KFe₂S₄ [I4/m, no. 87]; r2SCAN meta-GGA; formation enthalpy -0.7 eV/atom
ZnAl₂S₄ [R3m, no. 160]; HSEsol; formation enthalpy -1.1 eV/atom